Computed values

With PBEsol, we obtain for BeGeCTe in I212121 (on the lattice of BeSnCTe) (remark: doubtful) a density of states within about 0.2 eV of the Fermi level of 0.172 states/eV per atom.
Calculations on gallium antimonide in R-3m with PBE yield a density of states within about 0.2 eV of the Fermi level of 0.541 states/eV per atom and a mean Fermi velocity of 12.07 10⁵ m/s.
Calculations on molybdenum with rSCAN yield a density of states within about 0.2 eV of the Fermi level of 0.551 states/eV per atom and a mean Fermi velocity of 8.219 10⁵ m/s.
Calculations on RuFe in Cmmm with LDA yield a density of states within about 0.2 eV of the Fermi level of 1.417 states/eV per atom, a mean Fermi velocity of 3.495 10⁵ m/s, a spin polarisation near the Fermi level of -3.66 % and a largest spin moment on one atom of 2.507 μB.
Calculations on an atomically thin sheet of Mo₄SSeTe₆ with PBE yield a density of states within about 0.2 eV of the Fermi level of 0.325 states/eV per atom.
Calculations on CSi₂ in P-3m1 (ε_[11-20] = +1.5%, uniaxial) with GFN1-xTB (tight binding) yield a density of states within about 0.2 eV of the Fermi level of 0.146 states/eV per atom, an energy relative to the unstrained cell of 1.622 meV/atom and a uniaxial stress, positive in tension of 2.614 GPa.
With PBE+D3(BJ), we obtain for MoReTe₄ in Cm (uniaxial ε_[010] = -1.5%, ε⊥ = 0) a density of states within about 0.2 eV of the Fermi level of 0.416 states/eV per atom, an energy relative to the unstrained cell of 2.432 meV/atom and a uniaxial stress, positive in tension of -2.167 GPa.
With PBEsol, we obtain for TiWCS in P-6m2 (with the lattice vectors of TiWNS) a density of states within about 0.2 eV of the Fermi level of 0.419 states/eV per atom.
Calculations on ScAuGa in P6₃mc (ε_biax = -0.8% in the (0001) plane) with PBE yield a density of states within about 0.2 eV of the Fermi level of 0.680 states/eV per atom, an energy relative to the unstrained cell of 1.682 meV/atom and a mean in-plane stress, positive in tension of -1.812 GPa.
Calculations on AlCu in P4/mmm (-2.25% uniaxial strain along [110]) with r2SCAN (remark: doubtful: it relaxed to a cell whose proportions differ from the given one's by over 8%) yield a density of states within about 0.2 eV of the Fermi level of 0.283 states/eV per atom, a mean Fermi velocity of 9.510 10⁵ m/s, an energy relative to the unstrained cell of 3.167 meV/atom and a uniaxial stress, positive in tension of -2.925 GPa.
With r2SCAN, we obtain for ordered Si₀.₅Sn₀.₅ in Fm-3m (remark: doubtful: the k-mesh, or the interpolation on it, may be too coarse) a density of states within about 0.2 eV of the Fermi level of 0.503 states/eV per atom and a mean Fermi velocity of 12.97 10⁵ m/s.
With r2SCAN, we obtain for Sn₂CGe in P-4m2 (2 GPa) a density of states within about 0.2 eV of the Fermi level of 0.089 states/eV per atom.